Within OFR2, MoTaB2 [Amm2, orthorhombic] is found to have a density of states within about 0.2 eV of the Fermi energy of 0.378 states/eV per atom and an avg. Fermi velocity vF of 5.638 10⁵ m/s.